When an O atom (bonded to 1 In, 1 Ga and 2 Zn; 3.26 Å from the defect) at interstitial H (charge -1; as a hydroxyl; nearest metals Zn at 2.4 Å, Zn at 2.4 Å, In at 2.5 Å, Ga at 2.6 Å and In at 2.6 Å) in amorphous phase of InGaZnO$_4$ (270 K/ps quench) is calculated with LAK on r2SCAN geometries (remark: such values missed their lab check; a learned potential made the glass; metals trap two of the electrons, and in HSE06 such forms are almost never as stable as charge +1), the quadrupole coupling C_Q of ¹⁷O is -3.44 MHz.

When a (021)-oriented surface of orthorhombic ZrSi$_2$ (zirconium disilicide) in Cmcm, orthorhombic (outer planes as cut: Si/Si/Si/Si at depths of 0.0/0.4/1.3/1.6 Å, axes: 3.7 × 14.8 × 3.7 Å) is calculated with r2SCAN+rVV10//rev-vdW-DF2 (remark: not checked against measurements; the surface reconstructs far from this termination), the work function is 4.90 eV. Experiment gives ZrSi2 (Cmcm) a work function of 4.1 eV.

When an N atom (bonded to H and 2 C, and to Si of the surface; donating an H bond to N) of intact adsorbed HNMe2 on a-Si$_3$N$_4$ with 4.3 NH$_2$/nm² and 4.3 NH/nm² (0.86 nm⁻² coverage) is calculated with r2SCAN ΔSCF on r2SCAN+rVV10 geometries (remark: not checked against measurements; one small patch, and a learned potential made the glass; the surface is metastable, as it has a lower form), the core-level N 1s binding-energy shift (relative to N bonded to H and 2 C in gaseous HNMe2) is -0.78 eV, the initial-state part of the N 1s shift (relative to N bonded to H and 2 C in gaseous HNMe2) is 1.07 eV and the final-state (screening) part of the N 1s shift (relative to N bonded to H and 2 C in gaseous HNMe2) is -1.85 eV.

We ran r2SCAN+rVV10 on AlMe2Cl adsorbed on amorphous SiO2 with 4.1 Si-CH3 per nm² (coverage 0.69 per nm², intact) (remark: one small patch, and a learned potential made the glass) and found that its shortest bond from adsorbate Al to surface O is 2.05 Å, its largest change in Al-Cl bond length on adsorption is 0.058 Å and its largest change in Al-C bond length on adsorption is 0.021 Å.

We ran r2SCAN+rVV10//rev-vdW-DF2 on F/PtSi(011), Si-terminated, axes b < a < c (lateral cell area: 1.58 nm²) (remark: not checked against measurements; the surface itself rearranges; at best metastable in rev-vdW-DF2; may be far too high, as forms that rebuild the surface were set aside) and found that its mean formation energy per adsorbate (11.4 per nm², against F2(g)) is -3.91 eV.

We ran GGA-PBEsol on antipolar o-HfO$_2$ (Pbca) with 6.25% Sr cation substitution compensated by 3.12% vacancies on the O sublattice (cell and ions relaxed to zero stress, single Hf$_{30}$Sr$_2$O$_{62}$ SQS cell) (remark: not checked against measurements) and found that its calculated band gap (counting any defect levels) is 4.08 eV.

We ran HSE06-D3//r2SCAN+rVV10 on SiMe3(NMe2) adsorbed on bare Si(100), with buckled dimers (p(2×2)) (coverage 0.85 per nm², intact) (remark: the same calculation in r2SCAN+rVV10 missed its lab check) and found that its adsorption energy (negative if bound) is -1.87 eV.

We ran binary-encounter-Bethe (BEB) theory on Hartree-Fock orbitals with an ωB97M-V threshold on gaseous Sn(tBu)(NMe2)3 (name: (tert-butyl)tris(dimethylamido)tin) (remark: not checked against measurements) and found that its peak total electron-impact ionization cross section is 38.0 Å² and its electron energy at the peak of the ionization cross section is 74 eV.

We ran r2SCAN-D4//ωB97X-D3(BJ) on Fe⁺ production in the gas phase through e⁻ + FeI → Fe⁺ + I + 2e⁻ (remark: not checked against measurements; includes a large, rough spin-orbit shift; a ground state's spin is unsure) and found that its thermochemical threshold energy at 0 K is 10.32 eV.

We ran LC-ωPBE-D3(BJ)/SMD//B3LYP-D4 on the aqueous cleavage of the Si-O bond of SiH2(SiH3)-OH (a cluster model of silicon) by HF with H3O⁺ (3 extra explicit H2O, [preassociated etchant] = 1 M, associative mechanism) (remark: this method missed its lab check) and found that its Gibbs energy of the reactant complex relative to the separated reactants (25 °C) is 28.4 kJ/mol, its Gibbs energy of the first transition state relative to the separated reactants (Si-F forms and 2 H transfers, 25 °C) is 45.9 kJ/mol, its Gibbs energy of the intermediate relative to the separated reactants (adduct, 25 °C) is 15.7 kJ/mol and its Gibbs energy of the product complex relative to the separated reactants (25 °C) is 5.6 kJ/mol.

When a Hf-for-B substitution in cubic boron phosphide (net charge +1, off-centre Hf in the optimised geometry) is calculated with HSE06 (partly with r2SCAN force constants) + T-matrix (remark: not checked against measurements; from a small supercell, whose images affect the defect strongly), the resonant phonon-scattering frequency is 2.8 THz.

When the 180° domain wall on (010) in polar orthorhombic (Pca21) HfO$_2$ (tetragonal pattern retained, polar layers in registry, ε$_a$ = 0% and ε$_b$ = -3% normal to the polar axis) is calculated with r2SCAN+rVV10, the mean bond length of Hf (inside a domain) is 2.131 Å, the mean bond length of Hf (at the wall) is 2.149 Å and the mean bond length of Hf (at the moving wall's transition state) is 2.215 Å.